Relaxed structures from a DFT study of CCHCHCHCC adsorbed on Al/Ru-terminated RuAl(110)

They can include metastable forms and reference structures, such as a clean host or a free molecule. Learned potentials proposed many of the starting structures, and made any amorphous part.

A slab (Al32C6H3Ru32), relaxed in rev-vdW-DF2 with the first 32 atoms held:
73
Lattice="10.3674 0 0 -3.4558 9.7744 0 0 0 25" pbc="T T F"
Ru 0.864 1.222 6
Al 3.456 1.222 6
Ru 6.048 1.222 6
Al 8.639 1.222 6
Al 0 3.665 6
Ru 2.592 3.665 6
Al 5.184 3.665 6
Ru 7.776 3.665 6
Ru -0.864 6.109 6
Al 1.728 6.109 6
Ru 4.32 6.109 6
Al 6.912 6.109 6
Al -1.728 8.553 6
Ru 0.864 8.553 6
Al 3.456 8.553 6
Ru 6.048 8.553 6
Al 0 0 8.116
Ru 2.592 0 8.116
Al 5.184 0 8.116
Ru 7.776 0 8.116
Ru -0.864 2.444 8.116
Al 1.728 2.444 8.116
Ru 4.32 2.444 8.116
Al 6.912 2.444 8.116
Al -1.728 4.887 8.116
Ru 0.864 4.887 8.116
Al 3.456 4.887 8.116
Ru 6.048 4.887 8.116
Ru -2.592 7.331 8.116
Al 0 7.331 8.116
Ru 2.592 7.331 8.116
Al 5.184 7.331 8.116
Ru 0.848 1.231 10.199
Al 3.429 1.185 10.16
Ru 6.034 1.229 10.229
Al 8.635 1.222 10.218
Al -0.001 3.671 10.205
Ru 2.603 3.663 10.226
Al 5.18 3.662 10.224
Ru 7.749 3.675 10.243
Ru -0.877 6.128 10.221
Al 1.726 6.108 10.221
Ru 4.346 6.087 10.245
Al 6.914 6.109 10.221
Ru 0.877 8.543 10.2
Ru 6.062 8.546 10.224
Al -1.705 8.589 10.153
Al 3.459 8.55 10.205
Al -0.014 0.037 12.348
Al 1.728 2.422 12.342
Ru 4.319 2.417 12.334
Ru -0.848 2.462 12.309
Al -1.688 4.883 12.312
Ru 0.86 4.864 12.31
Al 3.404 4.927 12.343
Ru 2.604 7.346 12.311
Al 5.16 7.362 12.335
Al 1.708 9.747 12.334
Ru -0.869 9.761 12.288
Ru 4.311 9.755 12.303
Al 6.978 2.392 12.362
Al 0.029 7.316 12.359
Ru -2.572 7.378 12.36
Ru 6.012 4.81 12.671
C 5.348 3.26 13.76
C 6.967 6.456 13.766
C 6.458 5.517 14.572
C 5.336 2.944 15.126
H 4.928 1.972 15.421
C 6.331 5.062 15.864
C 5.783 3.804 16.131
H 6.693 5.687 16.684
H 5.711 3.47 17.169

A slab (Al32C6H3Ru32), relaxed in rev-vdW-DF2 with the first 32 atoms held:
73
Lattice="10.3674 0 0 -3.4558 9.7744 0 0 0 25" pbc="T T F"
Ru 0.864 1.222 6
Al 3.456 1.222 6
Ru 6.048 1.222 6
Al 8.639 1.222 6
Al 0 3.665 6
Ru 2.592 3.665 6
Al 5.184 3.665 6
Ru 7.776 3.665 6
Ru -0.864 6.109 6
Al 1.728 6.109 6
Ru 4.32 6.109 6
Al 6.912 6.109 6
Al -1.728 8.553 6
Ru 0.864 8.553 6
Al 3.456 8.553 6
Ru 6.048 8.553 6
Al 0 0 8.116
Ru 2.592 0 8.116
Al 5.184 0 8.116
Ru 7.776 0 8.116
Ru -0.864 2.444 8.116
Al 1.728 2.444 8.116
Ru 4.32 2.444 8.116
Al 6.912 2.444 8.116
Al -1.728 4.887 8.116
Ru 0.864 4.887 8.116
Al 3.456 4.887 8.116
Ru 6.048 4.887 8.116
Ru -2.592 7.331 8.116
Al 0 7.331 8.116
Ru 2.592 7.331 8.116
Al 5.184 7.331 8.116
Ru 0.862 1.22 10.233
Al 3.45 1.23 10.238
Al 8.63 1.214 10.246
Ru 7.78 3.638 10.248
Al -0.011 3.682 10.19
Ru 2.597 3.677 10.207
Al 5.185 3.686 10.155
Ru -0.862 6.112 10.201
Al 1.729 6.134 10.236
Ru 4.313 6.115 10.199
Al 6.909 6.083 10.218
Al -1.726 8.535 10.192
Ru 6.043 8.532 10.189
Ru 0.84 8.579 10.23
Al 3.453 8.562 10.186
Ru 6.048 1.243 10.269
Al -3.406 9.643 12.194
Al 5.196 0.024 12.302
Al 1.688 2.527 12.263
Ru 5.933 4.833 12.292
Ru 0.777 4.906 12.297
Al 8.555 4.86 12.328
Al 3.347 4.971 12.348
Ru -2.526 7.263 12.284
Al 5.265 7.261 12.344
Ru 2.672 7.438 12.309
Ru -0.806 2.435 12.408
Ru 4.248 2.518 12.423
Al 6.808 2.481 12.414
Al 0.081 7.345 12.366
Ru 4.431 9.695 12.448
Ru -0.899 9.735 12.48
C 3.23 1.544 13.673
C 8.018 1.615 13.666
C 9.167 0.894 13.86
C 0.098 1.285 14.312
C 1.22 0.274 14.354
C 2.61 0.626 14.554
H -2.533 9.138 14.895
H 0.147 2.072 15.075
H 3.201 0.1 15.313

A slab (Al32C6H3Ru32), relaxed in rev-vdW-DF2 with the first 32 atoms held:
73
Lattice="10.3674 0 0 -3.4558 9.7744 0 0 0 25" pbc="T T F"
Ru 0.864 1.222 6
Al 3.456 1.222 6
Ru 6.048 1.222 6
Al 8.639 1.222 6
Al 0 3.665 6
Ru 2.592 3.665 6
Al 5.184 3.665 6
Ru 7.776 3.665 6
Ru -0.864 6.109 6
Al 1.728 6.109 6
Ru 4.32 6.109 6
Al 6.912 6.109 6
Al -1.728 8.553 6
Ru 0.864 8.553 6
Al 3.456 8.553 6
Ru 6.048 8.553 6
Al 0 0 8.116
Ru 2.592 0 8.116
Al 5.184 0 8.116
Ru 7.776 0 8.116
Ru -0.864 2.444 8.116
Al 1.728 2.444 8.116
Ru 4.32 2.444 8.116
Al 6.912 2.444 8.116
Al -1.728 4.887 8.116
Ru 0.864 4.887 8.116
Al 3.456 4.887 8.116
Ru 6.048 4.887 8.116
Ru -2.592 7.331 8.116
Al 0 7.331 8.116
Ru 2.592 7.331 8.116
Al 5.184 7.331 8.116
Ru 0.847 1.214 10.242
Al 3.445 1.204 10.179
Ru 6.054 1.224 10.239
Al 8.649 1.215 10.231
Al 0.015 3.669 10.182
Ru 2.607 3.663 10.214
Al 5.179 3.669 10.221
Ru 7.776 3.658 10.239
Ru -0.857 6.105 10.193
Al 1.726 6.11 10.234
Ru 4.327 6.095 10.214
Al 6.924 6.125 10.18
Al -1.718 8.546 10.215
Ru 0.871 8.547 10.193
Al 3.457 8.538 10.183
Ru 6.05 8.572 10.242
Al 5.159 -0.001 12.346
Al 1.742 2.415 12.324
Al 6.902 2.451 12.289
Ru 0.835 4.822 12.306
Al -1.737 4.911 12.346
Al 3.385 4.937 12.323
Ru -2.564 7.28 12.292
Al 0.043 7.301 12.343
Al 5.215 7.328 12.324
Ru 2.644 7.38 12.306
Ru -0.806 9.766 12.291
Ru 7.719 0.012 12.389
Ru 4.31 2.457 12.379
Ru 9.475 2.494 12.387
Ru 6.031 4.892 12.379
Al -3.329 9.686 12.41
C 9.204 0.824 13.55
C 5.45 3.476 13.6
C 8.096 1.611 13.891
C 5.609 3.387 14.992
C 7.673 1.923 15.22
H 4.868 3.924 15.596
C 6.608 2.685 15.69
H 8.309 1.481 15.996
H 6.535 2.752 16.778

A slab (Al32C6H3Ru32), relaxed in rev-vdW-DF2 with the first 32 atoms held:
73
Lattice="10.3674 0 0 -3.4558 9.7744 0 0 0 25" pbc="T T F"
Ru 0.864 1.222 6
Al 3.456 1.222 6
Ru 6.048 1.222 6
Al 8.639 1.222 6
Al 0 3.665 6
Ru 2.592 3.665 6
Al 5.184 3.665 6
Ru 7.776 3.665 6
Ru -0.864 6.109 6
Al 1.728 6.109 6
Ru 4.32 6.109 6
Al 6.912 6.109 6
Al -1.728 8.553 6
Ru 0.864 8.553 6
Al 3.456 8.553 6
Ru 6.048 8.553 6
Al 0 0 8.116
Ru 2.592 0 8.116
Al 5.184 0 8.116
Ru 7.776 0 8.116
Ru -0.864 2.444 8.116
Al 1.728 2.444 8.116
Ru 4.32 2.444 8.116
Al 6.912 2.444 8.116
Al -1.728 4.887 8.116
Ru 0.864 4.887 8.116
Al 3.456 4.887 8.116
Ru 6.048 4.887 8.116
Ru -2.592 7.331 8.116
Al 0 7.331 8.116
Ru 2.592 7.331 8.116
Al 5.184 7.331 8.116
Ru 0.86 1.225 10.217
Al 3.447 1.211 10.207
Al 8.652 1.232 10.227
Al 0.017 3.676 10.179
Ru 2.606 3.664 10.22
Al 5.18 3.672 10.237
Ru 7.78 3.672 10.238
Ru -0.869 6.104 10.206
Al 1.717 6.106 10.214
Ru 4.323 6.099 10.218
Al 6.919 6.135 10.156
Al -1.733 8.542 10.221
Ru 0.854 8.547 10.2
Al 3.436 8.531 10.196
Ru 6.027 8.572 10.222
Ru 6.052 1.228 10.251
Al 6.937 2.488 12.304
Ru 0.843 4.832 12.296
Al 3.405 4.917 12.326
Al -0.043 7.298 12.349
Ru 2.547 7.329 12.297
Ru 7.705 7.261 12.297
Al -3.373 9.722 12.304
Ru -0.835 9.753 12.305
Al 1.73 9.752 12.325
Ru -0.853 2.42 12.42
Al 1.752 2.422 12.353
Ru 4.311 2.434 12.396
Al -1.713 4.876 12.36
Ru 6.035 4.975 12.376
Al 5.119 7.363 12.362
Ru 4.34 9.772 12.382
C 8.358 1.465 13.625
C 5.668 3.6 13.674
C 5.524 2.429 14.252
C 7.957 0.594 14.67
H 5.287 9.742 15.11
C 5.663 1.475 15.281
C 6.743 0.638 15.437
H 4.798 1.333 15.936
H 3.219 9.669 16.236

A slab (Al32C6H3Ru32), relaxed in rev-vdW-DF2 with the first 32 atoms held:
73
Lattice="10.3674 0 0 -3.4558 9.7744 0 0 0 25" pbc="T T F"
Ru 0.864 1.222 6
Al 3.456 1.222 6
Ru 6.048 1.222 6
Al 8.639 1.222 6
Al 0 3.665 6
Ru 2.592 3.665 6
Al 5.184 3.665 6
Ru 7.776 3.665 6
Ru -0.864 6.109 6
Al 1.728 6.109 6
Ru 4.32 6.109 6
Al 6.912 6.109 6
Al -1.728 8.553 6
Ru 0.864 8.553 6
Al 3.456 8.553 6
Ru 6.048 8.553 6
Al 0 0 8.116
Ru 2.592 0 8.116
Al 5.184 0 8.116
Ru 7.776 0 8.116
Ru -0.864 2.444 8.116
Al 1.728 2.444 8.116
Ru 4.32 2.444 8.116
Al 6.912 2.444 8.116
Al -1.728 4.887 8.116
Ru 0.864 4.887 8.116
Al 3.456 4.887 8.116
Ru 6.048 4.887 8.116
Ru -2.592 7.331 8.116
Al 0 7.331 8.116
Ru 2.592 7.331 8.116
Al 5.184 7.331 8.116
Ru 0.885 1.217 10.217
Al 3.455 1.237 10.238
Ru 6.045 1.232 10.214
Al 8.653 1.225 10.23
Al -0.018 3.65 10.185
Ru 2.591 3.681 10.242
Al 5.193 3.674 10.16
Ru 7.769 3.66 10.205
Ru -0.859 6.101 10.22
Al 1.723 6.117 10.232
Ru 4.306 6.106 10.214
Al 6.904 6.102 10.226
Al -1.746 8.543 10.202
Ru 6.05 8.549 10.205
Ru 0.861 8.57 10.233
Al 3.466 8.562 10.17
Ru -0.827 2.502 12.316
Al 1.715 2.475 12.323
Ru 5.995 4.771 12.3
Al 3.449 4.881 12.339
Al 8.57 4.903 12.328
Ru 7.731 7.346 12.308
Al -0.089 7.383 12.291
Ru 4.359 9.675 12.291
Al 1.847 9.77 12.306
Al 0.014 0.046 12.354
Al 6.984 2.364 12.354
Ru 4.348 2.465 12.422
Ru 0.845 4.935 12.406
Al 5.205 7.232 12.355
Ru 2.594 7.336 12.376
Ru -0.849 9.76 12.403
C 1.353 6.449 13.621
C 3.832 1.102 13.662
C 0.253 9.639 14.22
C 1.067 6.554 14.999
C 0.585 9.028 15.431
H 1.11 5.607 15.556
C 0.796 7.688 15.777
H 0.702 9.738 16.261
H 0.816 7.502 16.855
